Simulation summary

methylated amorphous SiO$_{2}$ with 2.8 Si-CH$_{3}$/nm² and 1.4 OH/nm² (model of SiOCH), bis(N,N'-diisopropylacetamidinato)cobalt adsorbed, in-plane cell area 1.45 nm²; r2SCAN+rVV10 (remark: one patch of a glass that a learned potential made; the slab may have a lower form); d$_{min}$(N_molecule–H_surface): 1.75 Å; net Bader charge on the adsorbed molecule: 0.07 e